DFT results

Q: What does PET-OMat-S (machine-learned potential) give for the (001) surface of Sc₅Sb₄Te in I4/m, #87 (5.8-Å-thick slab)?
A: The surface energy is 0.4 J/m².

Task: estimate the r2SCAN+rVV10 result for the neutral Cu interstitial (Cuᵢ) in IrCoPbO₆ in P312, #149 (27-atom simulation cell).
Answer: spin polarisation near the Fermi level -12.47 %, net spin moment of the cell 5.355 μB and largest spin moment on one atom 0.647 μB

Q: What does PBEsol+D3 give for Mg₂Ge₂PAs₃ in C2, #5?
A: The hole mass (harmonic mean over directions) is 0.171 m_e.

Q: What does HISS+SOC give for the (010) surface of Ir₂Rh₃ in P2₁/m, #11 (5.7-Å-thick slab)?
A: The calculated band gap is 0.0 eV.

Q: What does OFR2 give for neutral antisite Sn on the Mg sublattice (Sn_Mg) in Mg₂RuSn in P6₃/mmc, #194 (32-atom simulation cell) (remark: doubtful: the average over energy may be far from the value at the Fermi level itself, and can even change the other way)?
A: The density of states within about 0.4 eV of the Fermi level is 0.568 states/eV per atom.

Q: What does TM give for the (100) surface of MoAl4 in I4/m (13.1 Å film) (remark: doubtful: it includes the strain energy of another functional's geometry)?
A: The surface energy is 2.2 J/m².

Task: estimate the HSE06 hybrid DFT result for alpha-Ta5Si3 in I4/mcm.
Answer: density of states within about 0.4 eV of the Fermi level 0.287 states/eV per atom

Task: estimate the optB88-vdW result for the (110) surface of TaMn in Pm3̄m, #221 (12.8-Å-thick slab) (remark: doubtful: it includes the strain energy of another functional's geometry).
Answer: surface energy 3.2 J/m²

Q: What does HSE06 hybrid DFT give for In in P4₁32, #213?
A: The density of states within about 0.4 eV of the Fermi level is 0.375 states/eV per atom.

Q: What does HSE06 hybrid DFT give for the (110) surface of In2SbTe in P4/mmm (12.2 Å film)?
A: The calculated band gap is 0.0 eV.

Q: What does PET-OMat-S (machine-learned potential) give for the (111) surface of Se in Pm3̄m, #221 (16.1-Å-thick slab)?
A: The surface energy is 0.2 J/m².
Experimentally, Se (P3121) has a mean surface energy of 0.291 J/m² (sessile drop).

Q: What does r2SCAN meta-GGA give for Sc2Co3Au4 in Fmmm?
A: The net moment is 0.4 μB per atom.

Task: estimate the HSE06 hybrid DFT result for Zn substituting for Cu in Au5CuBi in P4/mmm (1 in 4).
Answer: density of states within about 0.4 eV of the Fermi level 0.300 states/eV per atom

Q: What does rVV10 give for a W atom occupying an In lattice site (W_In) in B1 InP (on 1 of 16 sublattice sites) (remark: doubtful: it includes the strain energy of another functional's geometry)?
A: The substitution energy is 0.1 eV.

Task: estimate the SOGGA result for a 2D slab of WMo₂S₄Te₂ in Cm, #8 (1 monolayer) (remark: doubtful: it includes the strain energy of another functional's geometry).
Answer: energy of formation -0.7 eV per atom

Task: estimate the r2SCAN+rVV10 result for a neutral Ru vacancy (Vac_Ru) (14-fold site) in VRu₃Si₂ in P4/mmm, #123 (24-atom host supercell, chemical potentials taken from the elemental phases) (remark: doubtful: it includes the strain energy of another functional's geometry).
Answer: defect formation energy 2.4 eV

Q: What does r2SCAN+SOC give for ZnAl in P4/mmm, #123?
A: The density of states within about 0.4 eV of the Fermi level is 0.307 states/eV per atom.

Q: What does r2SCAN+SOC give for Ca2AgZn5 in P21/m?
A: The density of states within about 0.4 eV of the Fermi level is 0.444 states/eV per atom.

Task: estimate the DFT (PBEsol) result for Ta₂NbW₅ in I4/mmm, #139.
Answer: lowest optical phonon at the zone centre (negative if imaginary) 126.4 cm⁻¹

Q: What does DFT (PBEsol) give for Pb₂CdSnSe₄ in R3m, #160?
A: The bulk modulus is 58 GPa.

Task: estimate the DFT (PBEsol) result for a thin film exposing the (110) face of Co₅Pt₄ (around 11 Å thick, {100} surface in the parent cubic setting).
Answer: density of states within about 0.2 eV of the Fermi level 1.161 states/eV per atom, spin polarisation near the Fermi level -59.77 % and largest spin moment on one atom 1.942 μB

Task: estimate the DFT (PBEsol) result for a neutral Ga-on-Ti antisite (14-fold site) in Ti4GaC2 in Cmcm (42-atom cell, from the pure elements).
Answer: defect formation energy 1.7 eV

Q: What does MACE-MPA-0 (machine-learned potential) give for BaPd₄Ge₄ in I4/m, #87?
A: The lowest optical phonon at the zone centre (negative if imaginary) is 30.87 cm⁻¹.

Q: What does PET-OMAD-S (machine-learned potential) give for the neutral H interstitial (Hᵢ) in Hf₅ZrC₆ in P3̄m1, #164 (36-atom host supercell, chemical potentials taken from the elemental phases)?
A: The defect formation energy is 0.4 eV.

Task: estimate the DFT (PBEsol) result for a thin film exposing the (112̄0) face of RhPd (~10 Å thick, outermost Pd replaced by Li).
Answer: density of states within about 0.2 eV of the Fermi level 1.567 states/eV per atom

Q: What does MACE-MPA-0 (machine-learned potential) give for TiPd₈ in I4/mmm, #139?
A: The energy of formation is -0.3 eV per atom.

Task: estimate the r2SCAN meta-GGA result for Ga₂Al₂PSb₂As in Pmm2, #25.
Answer: mean distance from Sb to its 4 nearest neighbours 2.619 Å

Q: What does MACE-MPA-0 (machine-learned potential) give for CoTeS2 in R-3m?
A: The elastic constant C44 is 1.60 GPa and the Poisson's ratio (Hill average) is 0.423.

Q: What does r2SCAN+SOC give for the (110) surface of CaZr₄Zn₅ in P4/mmm, #123 (7.1-Å-thick slab) (remark: doubtful: it includes the strain energy of another functional's geometry)?
A: The surface energy is 1.5 J/m².

Task: estimate the HSE06 hybrid DFT result for the (010) surface of Ni₅Ge in Cmmm, #65 (10.4-Å-thick slab) (remark: doubtful: the run may have ended in a false, metastable or unconverged electronic or spin state).
Answer: net moment 0.6 μB per atom

Q: What does WC give for LiCu₂TaSe₃S in Cm, #8?
A: The energy of mixing from LiCu2TaSe4 and LiCu2TaS4 in the P-42m structure is -3.093 meV/atom.

Task: estimate the r2SCAN meta-GGA result for FeCu3PtPd4 in Fmm2.
Answer: calculated band gap 0.0 eV